crystal & system & functional & remark & result \\
\hline
Ir(CH$_{2}$CHCH$_{2}$)$_{3}$/CH$_{3}$CH(CH$_{3}$)OH thermal ALD process for Ir on Ir(111) & doses: 10 Pa for 2 s then 100 Pa for 10 s, with 5 s purges & a mean-field microkinetic model on r2SCAN+rVV10//rev-vdW-DF2 (worse than guessing on published processes) & this model missed its lab check; the precursor already loosens a ligand as it lands; the model has no sink for the precursor's carbon, so any that stays limits growth; unlimited, CVD-like growth from an endless supply of gas, with solid C favoured & net number of Ir atoms deposited per unit area per cycle at 300 °C 0.24 atoms/nm² \\
IrAl film growth from Ir(CH$_{2}$CHCH$_{2}$)(CO)$_{3}$–AlH$_{3}$(N(CH$_{3}$)$_{3}$) thermal ALD cycles on IrAl(110) terminated by both aluminum and iridium & doses: 10 Pa for 2 s then 100 Pa for 10 s, with 5 s purges & a mean-field microkinetic model on RPBE//rev-vdW-DF2 (worse than guessing on published processes) & this model missed its lab check; growth from the precursor alone may be false; the model has no sink for the precursor's carbon, so any that stays limits growth; the cycles deposit an excess of the co-reactant's metal, with solid C favoured; the co-reactant alone keeps depositing its own metal; not yet steady & net number of Ir atoms deposited per unit area per cycle at 100 °C 0.083 atoms/nm² \\